1. Sn2PtSSe5, 2D form: PBE (remark: doubtful) electron affinity χ 4.56 eV
2. GeSb2S4, 2D form, -0.5% biaxial strain in its plane: rev-vdW-DF2 (remark: doubtful) electron affinity χ 6.00 eV